DFT results

## an O vacancy near the interface of amorphous HfO2 on amorphous In2O3, 5.4 Å into the amorphous HfO2 from interface 1, at a site bonded to 2 Hf
DFT (r2SCAN) results
remark: one site in one model; one charge is only metastable; the same calculation in HSE06 missed its lab check
transition level above valence band of amorphous In2O3 (+1/0): 2.28 eV